{"formula": "C_N in the TiN(001)/a-HfO2/TiN(001) stack with 5.2 excess O per nm²", "case": "in the electrode's outer plane at interface 1, at a site bonded to 1 Hf + 5 Ti, 8.6×10¹³ per cm²", "xc": "GGA-PBEsol", "remark": "one site in one model; not checked against measurements", "formation energy at the electrode's Fermi level (against graphite and N2 molecules) [eV]": 2.21}